First-principles data

| Crystal | Space group | Theory | Remark | Enthalpy of formation [eV per atom] |
|---|---|---|---|---|
| SbAsO4 | P21/m | r2SCAN | doubtful: it includes the strain energy of another functional's geometry | -1.4 |